Calculated properties

| crystal | space group | system | functional | ΔE_sub [eV] |
|---|---|---|---|---|
| InGa4N5 | Cm | Mn substituting for Ga (site 3 of 4), 1 in 12 | PET-OMat-S (machine-learned potential) | 1.5 |